Simulation summary

In2Au (P21/m) was studied in r2SCAN, where its average Bader volume of Au equals 25.4 Å³ and its average Bader volume of In equals 21.0 Å³.
SrMnP2O8 (P-1) was studied in r2SCAN+U, where its spontaneous magnetization equals 0.23 T.
cesium strontium iodide (Cmcm) was studied in r2SCAN shifted to the HSE06 gap with spin–orbit coupling, where its lowest photon energy with direct absorption coefficient α_dir ≥ 1 μm⁻¹ equals 4.89 eV, its calculated absorption onset energy minus bandgap equals 0.42 eV, its lowest photon energy with direct absorption coefficient α_dir ≥ 10 μm⁻¹ equals 5.47 eV, its coefficient of direct absorption for 589 nm light equals 0.00 per μm and its theoretical maximum power conversion efficiency of a 0.5 μm thick solar cell from direct absorption equals 0.0 %.
CdTl6F8 (R-3) was studied in r2SCAN, where its E_above_hull equals 33 meV per atom, its cohesion energy equals 3.35 eV/atom, its crystallographic density Dx equals 7.76 g/cm³ and its E_form (SOC) equals -1.906 eV/atom.
La2CaSi2 (P4/mbm) was studied in r2SCAN, where its abs(CQ) for La equals 50.0 MHz, its maximum lanthanum nuclear quadrupole resonance (NQR) frequency equals 10.5 MHz, its principal EFG component Vzz at the Si site equals 2.66 ×10²¹ V/m² and its EFG asymmetry parameter η at the Si site equals 0.16.
Within r2SCAN, gudmundite (FeSbS) is found to have a CBM effective mass of 3.50 m0.
IrPuH3 (P-1) was studied in r2SCAN, where its total magnetic moment per atom equals 1.00 μ_B/atom.
AgPbBF6 (P1) was studied in r2SCAN with spin–orbit coupling, where its r²SCAN energy gap with spin-orbit interaction equals 3.32 eV.